Simulation summary

With r2SCAN+rVV10, we obtain for trigonal As₂Cd₂Sr in P3̄m1 a K_0 of 55 GPa.
With DFT (r2SCAN), we obtain for orthorhombic Ag₂In₂Sr in Pnma a calculated density of 7.02 g/cm³, an energy relative to competing phases of 25 meV per atom, a cohesive energy E_c of 2.81 eV per atom and a DOS(E_F) of 0.50 per eV per atom.
With DFT (r2SCAN), we obtain for orthorhombic Co₄Gd₃Ge₄ in Immm a K_0 of 104 GPa.
With DFT (r2SCAN), we obtain for cubic B₆Sr(110) surface in Pm3̄m a surface energy σ of 2.37 J/m^2.
Calculations on the (121) surface of Ba3SrCa2W2O12 in P1 with DFT (r2SCAN) yield a surface energy σ of 1.16 J/m^2.
Calculations on hexagonal AlMg₁₄Sb(101̄1) surface in P6̄m2 with DFT (r2SCAN) yield a surface energy σ of 0.66 J/m^2.
Calculations on Th2NiRu in P21/m with DFT (r2SCAN) yield a formation enthalpy of -0.50 eV per atom.
Calculations on tetragonal SbScZr₂ in I4̄ with DFT (r2SCAN) yield a calculated band gap of 0.00 eV.
With r2SCAN+D4, we obtain for PrIrI in P-3m1 a formation enthalpy of -1.20 eV per atom.
Calculations on tetragonal Be₄CdTe₅ in I4̄m2 with HSE06+D3 yield a calculated band gap of 2.33 eV.
With DFT (r2SCAN), we obtain for tetragonal PtReRh₂ in P4/mmm a calculated density of 17.02 g/cm³, an energy relative to competing phases of 14 meV per atom, a cohesive energy E_c of 6.13 eV per atom and a DOS(E_F) of 0.84 per eV per atom.
Calculations on triclinic Ag₄AuCu₈P₃S₁₆ in P1 with DFT (r2SCAN) yield a calculated density of 4.81 g/cm³, an energy relative to competing phases of 57 meV per atom and a cohesive energy E_c of 3.47 eV per atom.